We ran r²SCAN+rVV10 on the (20-1) facet of Cl2I2Pb (space group C2/c) (remark: perhaps lowered by a distortion) and found that its surface energy is 0.14 J/m2.